Cu₂NiF₈ (copper nickel fluoride) (Pbcn, No. 60)
functional: r2SCAN+U
net magnetic moment μ: 0.0 μB/atom

LaCo₉Si₄ (lanthanum cobalt silicide) (I4/mcm, No. 140)
functional: r²SCAN
V/N: 12 A^3/atom

HfInPSe₆ (P6₃22, No. 182)
functional: r2SCAN+rVV10
formation energy per atom: -0.6 eV atom⁻¹

RuRe2O6 (Pbcn), double counting: following, bands: r2scan, kelvin: 600
functional: r2SCAN+DMFT at 600 K, paramagnetic
mass renormalisation factor within DMFT: 1.02
Sommerfeld parameter γ per f.u. in dynamical mean-field theory (DMFT): 3.7 mJ/(mol K²)
maximum single-axis long-lived local moment of the paramagnetic phase from DMFT: 0.05 Bohr magnetons
largest instantaneous local magnetic moment along one axis from DMFT: 1.32 Bohr magnetons

SrMnN2 (I-42d)
functional: r²SCAN
shear modulus G: 40 GPa
modulus of elasticity: 108 GPa

Sr3ZnSb3 (P-1), no spin
functional: r²SCAN
crystallographic density Dx: 4.91 g/cm^3
cohesive energy per atom: 3.04 eV atom⁻¹

Na3Li2Fe3Zr4O15 (P-62m)
functional: r²SCAN
formation energy per atom: -2.6 eV atom⁻¹

ZrSbAs (P2/m)
functional: r²SCAN
net magnetic moment μ: 0.0 μB/atom

K₃Ag₅F₁₆ (potassium silver fluoride) (P422, No. 89)
functional: an optimally tuned hybrid (PBE-based, with a spin-orbit correction)
theoretical Eg^dir − Eg (optimally tuned hybrid): 0.01 eV

BaSn₂O₅ (barium tin oxide) (P2₁2₁2₁, No. 19)
functional: r²SCAN
crystallographic density Dx: 6.39 g/cm^3
signed distance to the hull of all other phases (positive above): 32 meV atom⁻¹
cohesive energy per atom: 5.05 eV atom⁻¹

LuScO3 (P63cm)
functional: r²SCAN
crystallographic density Dx: 6.89 g/cm^3
signed distance to the hull of all other phases (positive above): 45 meV atom⁻¹
cohesive energy per atom: 7.19 eV atom⁻¹

VRu₂B (vanadium ruthenium boride) (P2₁/c, No. 14)
functional: r²SCAN
crystallographic density Dx: 9.48 g/cm^3
signed distance to the hull of all other phases (positive above): 88 meV atom⁻¹
cohesive energy per atom: 6.23 eV atom⁻¹
density of states at the Fermi level: 0.68 per eV per atom

CoSc₂S₄ (cobalt scandium sulfide) (Fd3̄m, No. 227)
functional: r²SCAN
bulk modulus: 81 GPa

MgHfPt₂Sb₂ (magnesium hafnium platinum antimonide) (I4̄2d, No. 122)
functional: r2SCAN+rVV10
shear modulus G: 58 GPa
modulus of elasticity: 151 GPa

Ba3Pb4Ge2 (P-3m1), (10-13) surface
functional: r²SCAN
E_surf: 0.5 J m⁻²

TiPt₃Sb₅ (titanium platinum antimonide) (P1, No. 1)
functional: r2SCAN+rVV10
site magnetic moment (max.): 0.60 Bohr magnetons
saturation magnetisation μ_0M_s: 0.00 T
absolute DOS spin polarization at EF: 0.00 %
energy change from FM to the most stable non-FM ordering: -8 meV per magnetic atom